Simulation summary

| crystal | space group | functional | Bi–O nearest-neighbor distance [Å] | Sr–O nearest-neighbor distance [Å] | Ba–O nearest-neighbor distance [Å] |
|---|---|---|---|---|---|
| BiSrBa3O6 | R-3 | r²SCAN | 2.14 | 2.50 | 2.57 |